formula; symmetry; case; method; remark; result
Cl-covered Si(100)-p(2×1) with all dimers doubly occupied (one Cl per dimer Si); -; "surface Si atom (bonded to Cl and 2 Si, and to O of the adsorbate; 1.9 Å below the adsorbate-free surface's top heavy atom) beside reacted HCOOH (inserted into a surface Si-Si bond), surface coverage 0.85 nm⁻²"; r2SCAN ΔSCF on r2SCAN+rVV10 geometries; other products may be lower; "core-level Si 2p3/2 binding energy (from the vacuum level of the adsorbate-free surface, calibrated to one measured line) 106.48 eV; core-level Si 2p3/2 binding-energy shift (relative to the substrate's own line) 1.56 eV; initial-state part of the Si 2p3/2 shift (relative to the substrate's own line) 0.99 eV; final-state (screening) part of the Si 2p3/2 shift (relative to the substrate's own line) 0.57 eV"
AuCu3-type In₃Y; -; -; LAK; not checked against measurements; "ballistic conductance per area (across the (001) plane) 0.645 ×10¹⁵ S/m²; ballistic conductance per area (across the (110) plane) 0.644 ×10¹⁵ S/m²; ballistic conductance per area (across the (111) plane) 0.631 ×10¹⁵ S/m²; ballistic conductance per area (mean over all planes) 0.644 ×10¹⁵ S/m²"
the reaction AlH2(N(CH3)3)* → AlH(N(CH3)3)* + H* on Al-terminated γ-TiAl(110); -; -; r2SCAN+rVV10//rev-vdW-DF2; "this method puts whole depositions too far uphill; the slab's lower magnetic state isn't used"; reaction energy (each species adsorbed separately) -0.27 eV
quartz (silica); P3₂21; C replacing O, charge -1, spin 1/2, about C1 symmetry, nucleus: Si with 3 O at 1.64 to 1.65 Å and 1 C at 1.74 Å, 1.74 Å from the atom with the most spin; HSE06; the isotropic part lacks core polarization; "principal ²⁹Si hyperfine value (smallest in size) 40.8 MHz; principal ²⁹Si hyperfine value (middle in size) 50.7 MHz; principal ²⁹Si hyperfine value (largest in size) 53.0 MHz"
bond scission of adsorbed CH₃CN that gives CH₂CN* and H* on cobalt (0001); -; -; RPBE//rev-vdW-DF2; not checked against measurements; reaction energy (each species adsorbed separately) 0.56 eV
bare Pt(111); -; "reaction Hacac → C5H7O2* + H* (by C-H scission, with further changes of bonds; Hacac = acetylacetone (enol)), 1.07 nm² cell"; rev-vdW-DF2//r2SCAN+rVV10; "not checked against measurements; its electronic state is in doubt; other bonds change too"; reaction energy (from the separated reactants to the adsorbed products) -1.31 eV
gaseous PtCl; -; name: platinum monochloride; ωB97M-V//ωB97X-D3(BJ); "not checked against measurements; includes a large, rough spin-orbit shift"; adiabatic ionization energy 9.57 eV
clean Mo(110) surface; -; "C atom (in CH3; bonded to 3 H, and to 3 Mo of the surface) of reacted SiMe2(NMe2)2 (split into C5H15N2Si (on Mo) and CH3 (on Mo)), surface coverage 0.89 nm⁻²"; r2SCAN ΔSCF on r2SCAN+rVV10 geometries; "not checked against measurements; other products may be lower"; "core-level C 1s binding-energy shift (relative to C bonded to 3 H and Si in gaseous SiMe2(NMe2)2, after adding the adsorbate-free surface's work function) -0.66 eV; initial-state part of the C 1s shift (relative to C bonded to 3 H and Si in gaseous SiMe2(NMe2)2, after adding the adsorbate-free surface's work function) 2.61 eV; final-state (screening) part of the C 1s shift (relative to C bonded to 3 H and Si in gaseous SiMe2(NMe2)2, after adding the adsorbate-free surface's work function) -3.27 eV"
[Cu(C₂F₃O₂)(H₂O)₅]+ (solvent: water); -; "octahedral, doublet, ligand bound by 1 carboxyl O; ligand, in any protonation state: trifluoroacetate"; ωB97M-V/SMD//B3LYP-D4 with 12 explicit outer waters; -; total intrinsic atomic orbital charge on the outer waters 0.38 e
CH₂NH* dissociation into CH₂* and NH* on the Al-terminated θ-CuAl₂(001) surface; -; -; rev-vdW-DF2; this method missed its lab check; "activation barrier from the adsorbed reactant 1.45 eV; energy of the transition state relative to the gas-phase reactant -1.09 eV"
a-HfO₂ (6.7 OH/nm²); -; "reaction [C2H3O2]* + HfCp2Cl2 → Cl* + [C2H3O2]Hf(C5H5)2Cl* (HfCp2Cl2 = dichlorobis(cyclopentadienyl)hafnium) at a full inhibitor layer of acetic acid (bound by AcOH + OH* → C2H3O2* + H2O; 6.7 per nm²), less one molecule per cell,, 1.19 nm² supercell"; ωB97M-V//r2SCAN+rVV10; "not checked against measurements; one patch of a glass that a learned potential made"; reaction energy (from the separated reactants to the adsorbed products) 0.05 eV
amorphous InGaZnO_x (In/Ga/Zn molar ratio 2/1/1); -; Zn atom (bonded to 4 O at 1.91 to 2.02 Å), quenched, defect-free, sample ID 2; r2SCAN with semicore states; "such values missed their lab check; a learned potential made the glass"; quadrupole coupling C_Q of ⁶⁷Zn -20.0 MHz